First-principles data

| Compound | Symmetry | Case | Functional | Remark | Result |
|---|---|---|---|---|---|
| elementary step Si₃H₈* → SiH₃SiHSiH₃* + H* on Si-terminated MoSi₂(101̄1) (hexagonal phase) | - | - | optB88-vdW//rev-vdW-DF2 | the same calculation in rev-vdW-DF2 missed its lab check; the saddle is mainly another motion than the bond's breaking | intrinsic activation energy of the surface step, from the adsorbed reactant 0.22 eV; E_a,app (from the gas-phase reactant) -0.41 eV |
| amorphous Si₃N₄ film surface with NH₂ and NH site densities of 4.3 and 4.3 nm⁻², respectively | - | ethanethiol adsorbed, surface cell area 1.16 nm² | r2SCAN+rVV10 | one patch of a glass that a learned potential made; the slab has a lower form | d_min(H_molecule–N_surface) 2.01 angstrom; d_min(S_molecule–H_surface) 2.49 angstrom; Bader charge of the adsorbate -0.04 e |
| Si0.5Ge0.5(100)-(2×1), with one Cl on each dimer atom | - | etch step (*Ge)2(*SiCl)GeCl + HCl(g) → (*Ge)2GeCl2 + *SiHCl (HCl breaking the Ge-Si dimer bond), at the Ge that starts bonded to Cl at 2.16, Ge at 2.44, Ge at 2.45 and Si at 2.47 Å, whose 2.47 Å bond breaks, 1.22 nm² cell | RPBE//r2SCAN+rVV10 | r2SCAN+rVV10 missed its lab check on barriers; one random arrangement of the alloy | intrinsic activation barrier (referenced to the adsorbed reactants) 2.19 eV; ΔE‡ measured from the separated reactants 2.23 eV; reverse barrier 1.22 eV; overall reaction barrier, taken as the greatest climb from any state to one after it 2.23 eV |
| the gas-phase dissociative electron attachment e⁻ + SiF(OSiH3) → SiF⁻ + SiH3O | - | - | r2SCAN-D4//ωB97X-D3(BJ) | not checked against measurements | thermodynamic threshold (T = 0 K) 4.42 eV |
| hydrogen-free silicon oxycarbide glass with 9 atomic percent carbon (simulated as Si₄₂C₁₀O₆₄) | - | one N2 molecule, lowest-energy site in one cell, centered 3.24 Å from the nearest atom of the pristine glass, shortest contact N–O 3.20 Å | r2SCAN on r2SCAN+rVV10 geometries | not checked against measurements; the glass is a bond-switching model; for the intact gas, which may also react with the glass | ΔE_sol (free gas → dissolved state, negative if exothermic) -0.08 eV |
| amorphous InGaZnO4 of low density (5.53 g/cm³) | - | O atom (bonded to 1 Ga and 2 Zn; 3.41 Å from the defect) at interstitial H (charge +1; as a hydroxyl; nearest metals Zn at 2.5 Å, Ga at 2.7 Å, In at 2.8 Å, Zn at 2.9 Å and Zn at 3.0 Å) | r2SCAN | not checked against measurements; a learned potential made the glass; without the cell's charged background, about 0.2 eV higher per unit of positive charge; with the core hole its sign may differ | initial-state O 1s core-level shift (CLS) from the mean O binding energy in the defect-free film 0.05 eV; O 1s binding energy shift in the initial-state approximation, relative to the same atom without the defect 0.07 eV |
| amorphous SiBCN containing 8 atomic percent hydrogen (modeled as Si₂₈B₂₄N₅₄C₈H₁₀) | - | reaction Si-C + NH3 → Si-NH2 + H-C of one molecule with one Si-C bond, site-averaged over 3 representative bonds | r2SCAN on r2SCAN+rVV10 geometries | barely checked against measurements; the glass is a bond-switching model; this glass's gap and easiest reactions may be those of defects; probably about 0.2 eV too low, to judge by coupled cluster on molecules; many such bonds gave no path; at some sites the attacked bond doesn't fully break; the search may have missed a lower form; at some sites a higher saddle may lie on the way; at some sites the H passes by way of another atom; at some sites it includes the molecule's move from another atom, where it may react more easily | activation energy E_a from the lowest-energy pre-reaction state at the bond 2.80 eV |
| Mg on Zn's site with added H near the interface of amorphous HfO2 on amorphous InGaZn4O7 | - | 2.3 Å into the amorphous InGaZn4O7 from interface 1 | HSE06 | one site in one model | total spin magnetisation in charge state +1 0.00 μ_B |
| cubic RuTi intermetallic | Pm3̄m | V_Ti–H complex, H coordination: 2 Ru + 2 Ti | r2SCAN | rough, from a coarse k-mesh | V_rel -5.0 Å³ |
| zircon-type hafnium orthosilicate | - | Mo interstitial defect | HSE06 | a lower state may be missing; less sure for a partly filled d or f shell; the host's gap may be too narrow; this method missed its lab check | transition level ε(3+/5+) measured from the VBM 2.00 eV; transition level ε(3+/5+) measured down from the CBM 5.22 eV; transition level ε(2+/3+) measured from the VBM 2.98 eV; transition level ε(2+/3+) measured down from the CBM 4.24 eV; transition level ε(+/2+) measured from the VBM 4.16 eV; transition level ε(+/2+) measured down from the CBM 3.06 eV |
| a-InZnO (In:Zn = 2:1) | - | O atom (neighbours Zn at 1.95 Å (which has 4 O), In at 2.15 Å (6 O), In at 2.22 Å (4 O), In at 2.23 Å (6 O); 3.39 Å from the defect) at an O vacancy (charge +1; the missing O was bonded to 4 In; nearest metals In at 2.0 Å, In at 2.3 Å, In at 2.4 Å, In at 2.8 Å and Zn at 3.7 Å) | r2SCAN | a learned potential made the glass; the structure isn't a minimum in HSE06; it may ionize in a larger cell; this form is never the stable one in HSE06 | local s spin magnetization inside the PAW sphere 0.003 electrons; p-electron spin moment of the atom within its PAW sphere 0.037 electrons |
| interstitial hydrogen near the interface between amorphous Al₂O₃ and the underlying amorphous InGaZn₄O₇ | - | depth of 1.7 Å in amorphous InGaZn₄O₇ from interface 2, 1 O neighbor(s) in charge state +1, 2 Zn neighbor(s) in charge state -1 | r2SCAN | one site in one model; its depth differs with its charge; the same calculation in HSE06 missed its lab check | defect effective U parameter centered on charge state 0 -3.44 eV |